Computed values

TeZn (F-43m), slip by 1/6[11-2] on (111), glide set, n = 10×10²⁰ cm⁻³ | r2SCAN (remark: not checked against measurements) | γ_usf with in-plane atomic positions held fixed and relaxation along the plane normal: 597 mJ/m² | fraction of the full slip at which the generalized stacking fault energy peaks, relaxed only along the normal: 0.5 | ideal shear strength (atoms relaxed only normal to the slip plane): 8.07 GPa | γ-surface energy at the full slip vector, atoms relaxed only perpendicular to the slip plane: 23.7 mJ/m²
Au2Y (I4/mmm) | PBEsol (remark: not checked against measurements) | spin-summed Fermi surface area: 19.7 Å⁻² | average Fermi velocity: 7.50 ×10⁵ m/s | electronic density of states at the Fermi energy, N(EF): 0.363 states/(eV atom)
gas-phase reaction PH2(vinyl) → PH3 + C2H2 | PBE0-D3(BJ) | modulus of the imaginary harmonic frequency of the transition structure: 989 cm-1 | breaking C-H bond length in the transition state: 1.907 angstrom | breaking P-C bond length in the transition state: 1.748 angstrom | RTS(P-H) for bond formation: 1.480 angstrom
vitreous HfSiO4, reaction Hf-O + NH3 → Hf-NH2 + H-O of one molecule with one Hf-O bond, single representative site, r(Hf–O) = 2.11 Å, 6 O on the attacked Hf, 1 Si + 2 Hf on the leaving O, angles to the bond 92°/135° | transition-state theory on r2SCAN+rVV10 (remark: not checked against measurements; a learned potential made the glass; other bonds change too; the attacked bond doesn't fully break; no tunnelling or back reaction) | decadic logarithm of the kinetic prefactor in s⁻¹ with the zero-point vibrational term at 25 °C: 14.4 | decadic logarithm of the kinetic prefactor in s⁻¹ with the zero-point vibrational term at 400 °C: 13.6 | decadic logarithm of the kinetic prefactor in s⁻¹ with the zero-point vibrational term at 900 °C: 13.5
a-InGaZnO4 at a low density of 5.53 g/cm³, Zn atom (bonded to 4 O; 3.11 Å from the defect) at an O vacancy (charge +2; the missing O was bonded to 1 Ga and 2 Zn; nearest metals Zn at 2.2 Å, Ga at 2.3 Å, Zn at 2.5 Å, Zn at 3.1 Å and Ga at 3.7 Å) | r2SCAN (remark: such values missed their lab check; a learned potential made the glass) | C_Q(⁶⁷Zn): 25.7 MHz | η (EFG): 0.44
reaction 23 NiSi(s) + Ni(Me-amd)2(g) → 12 Ni2Si(s) + Si3N4(s) + 8 SiC(s) + 9 H2(g), Me-amd: N,N'-dimethylacetamidinate | RPBE//rev-vdW-DF2 (remark: this method missed its lab check, putting depositions too far uphill) | reaction energy (electronic): -4.71 eV | reaction free energy ΔG(T = 200 °C, pi = 1 bar for each gas): -10.17 eV | reaction free energy ΔG(T = 300 °C, pi = 1 bar for each gas): -10.93 eV | reaction free energy ΔG(T = 400 °C, pi = 1 bar for each gas): -11.68 eV
Al3Zr (I4/mmm), point defect Al_Zr, ZrAl3 prototype, tI16 | PBEsol + dilute-defect thermodynamics with r2SCAN vibrations (remark: not checked against measurements) | log10 ceq (per lattice site) at 400 °C, stoichiometric composition: -12.8 | base-10 logarithm of the equilibrium number of defects per lattice site at 400 °C in off-stoichiometric material with 0.2 at.% excess aluminum: -2.7 | base-10 logarithm of the equilibrium number of defects per lattice site at 400 °C in off-stoichiometric material with 0.2 at.% excess zirconium: -21.7
SiBr2 adsorbed on Si-terminated tetragonal WSi2(112) | rev-vdW-DF2 | change in zero-point energy upon adsorption: 0.04 eV | q_ads (Bader): -0.12 e | ΔWF on adsorption, 1.24 nm² per adsorbate: 0.27 eV | largest harmonic frequency of the adsorbed species: 438 cm-1
amorphous mixed oxide of indium, gallium and zinc in the atomic proportions 1:2:1, In atom (neighbours O at 2.15, 2.16, 2.19, 2.22, 2.27 and 2.29 Å; nearest metal Ga at 2.99 Å; 7.05 Å from the defect) at an O vacancy holding one H (charge 0; as H on metal; the missing O was bonded to 1 In and 2 Ga; nearest metals Ga at 1.9 Å, Ga at 1.9 Å, Zn at 3.0 Å, Ga at 3.1 Å and Ga at 3.2 Å) | r2SCAN (remark: not checked against measurements; a learned potential made the glass; this method's Ga and In couplings were 30 to 70% too small in two measured radicals; the isotropic part lacks core polarization; this form is never the stable one in HSE06) | ¹¹⁵In Fermi contact hyperfine coupling: 178 MHz | principal value of A(¹¹⁵In) with the smallest magnitude: 174 MHz | second-strongest principal hyperfine coupling to the indium-115 nucleus: 174 MHz | principal hyperfine parameter Aii of ¹¹⁵In (largest in magnitude): 185 MHz
pair of neutral Ar and Te atoms in vacuum, in the lowest electronic state located | scalar-relativistic r2SCAN | HOMO energy at 2 Å: -5.04 eV | HOMO energy at 2.2 Å: -5.18 eV | HOMO energy at 2.4 Å: -5.32 eV | HOMO energy at 2.6 Å: -5.20 eV | HOMO energy at 2.8 Å: -5.28 eV | HOMO energy at 3 Å: -5.35 eV
GaEt3 adsorbed on fluorinated wurtzite ZnO(10-10), with 11.9 F per nm², coverage 0.75 per nm², reacted: split into GaC4H10 (on F and O) and C2H5 (on Zn), 1 Ga-C bond opened | RPBE-D3//r2SCAN+rVV10 (remark: not checked against measurements; the surface is metastable, as it has a lower form; other products may be lower) | adsorption energy of the reacted state relative to the gas-phase molecule (negative if exothermic): -1.65 eV
post-reaction complex for the gas-phase silyl transfer MoO2F2 + SiHCl3 → MoO2(SiCl3)F + HF, spin-zero state | ωB97X-D3(BJ) | entropy difference ΔS vs. free reactants (298 K, 1 bar): -143.0 J/(mol K) | net Hirshfeld charge on the first reactant moiety: -0.16 e
Cu in place of one Ir atom 3.8 Å below the Ir(100) surface | rev-vdW-DF2 (remark: the real surface reconstructs, unlike this one) | height h of Cu above the top atoms of the bare surface: -3.78 angstrom | Δr(Cu) relative to the lattice site: 0.01 angstrom | closest copper–iridium contact distance: 2.73 angstrom | Bader charge of the copper atom: 0.32 e | Δr_max (host atoms): 0.02 angstrom
amorphous MoO3, OH coverage 4.1 nm⁻² (native MoOx model), reaction BuSH → SBu* + H* (by S-H scission; BuSH = butanethiol), cell footprint 1.46 nm² | HSE06-D3(BJ)//r2SCAN+rVV10 (remark: r2SCAN+rVV10 missed its lab check on barriers; from a constrained structure, not a true saddle; one patch of a glass that a learned potential made) | reaction barrier from the adsorbed state: 1.29 eV | ΔETS (vs. separated reactants): 0.46 eV
amorphous SiO2 film surface with an areal OH density of 4.1/nm², reaction O-H* + Hf(NMe2)4 → O-Hf(NMe2)3* + HNMe2 (Hf(NMe2)4 = tetrakis(dimethylamido)hafnium) at a full inhibitor layer of (3-aminopropyl)triethoxysilane (bound by APTES + H* → SiC7H18NO2* + C2H6O; 1.4 per nm²), less one molecule per cell,, 1.45 nm² surface unit cell, gas-phase pressure of 10 Pa | transition-state theory on HSE06-D3(BJ)//r2SCAN+rVV10 (remark: not checked against measurements; from a constrained structure, not a true saddle; one patch of a glass that a learned potential made; the slab has a lower form; with estimated vibrations) | log10 of the reverse rate constant in s⁻¹ at 250 °C: 3.0 | log10 of the reaction probability at 250 °C: 0.0
the reaction MeCpH* → (MeCp)* + H* on Sc/Si-terminated ScSi(010) (axes c < a < b), MeCpH: 1-methylcyclopentadiene | RPBE//rev-vdW-DF2 (remark: not checked against measurements) | reaction energy with each species adsorbed separately: -1.17 eV